{"compound": "IrNiTa", "space_group": "Pnma, no. 62", "system": "(011)-oriented surface, no spin", "method": "r²SCAN", "work function [eV]": 4.87}
{"compound": "Al2Fe7SiTi2", "space_group": "Immm, no. 71", "system": "(100)-oriented surface", "method": "r²SCAN", "work function [eV]": 4.51}
{"compound": "BGeSc3", "space_group": "Pm-3m, no. 221", "system": "(310)-oriented surface", "method": "r²SCAN", "work function [eV]": 3.25}
{"compound": "LiNb6Ir", "space_group": "Pm-3", "system": "(221) surface", "method": "r²SCAN", "work function [eV]": 3.76}
{"compound": "Ag2Sn", "space_group": "P-3m1, no. 164", "system": "(01-11)-oriented surface", "method": "r²SCAN+rVV10", "work function [eV]": 4.34}
{"compound": "B3NSc3", "space_group": "P-3m1, no. 164", "system": "(0001)-oriented surface", "method": "PBEsol", "work function [eV]": 4.10}
{"compound": "In2Sn", "space_group": "P-3m1, no. 164", "system": "(10-10)-oriented surface", "method": "r²SCAN+rVV10", "work function [eV]": 4.08}
{"compound": "B6Mg2Ti", "space_group": "Pbam, no. 55", "system": "(011)-oriented surface", "method": "r²SCAN", "work function [eV]": 4.21}